Computed values

According to PET-OMat-S+D3(BJ) (machine-learned potential), Cu2O [Pn-3m] (+3% shear strain between [110] and [001]) has a lowest optical phonon frequency at Γ (imaginary shown as negative) of 36.85 cm-1.

According to rVV10, SiF4 [I-43m] (at 4 GPa) (remark: without LO-TO splitting) has a highest Γ-point phonon frequency of 929 cm-1.

According to HSE06 hybrid DFT, BaSrIn [F4̄3m] has an elastic stiffness c44 of 5.13 GPa, a Poisson's ratio ν_H in the Hill approximation of 0.320, an isotropic aggregate V_P of 2.630 km/s, an isotropic aggregate V_S of 1.353 km/s and a Θ_D (elastic) of 124.0 K.

At the r2SCAN meta-GGA level, MoSi₂ [P4/mmm] (constrained to the FeSi₂ lattice) shows an electronic density of states near the Fermi level (within about 0.2 eV) of 0.593 states/eV per atom and an average v_F of 4.007 10⁵ m/s.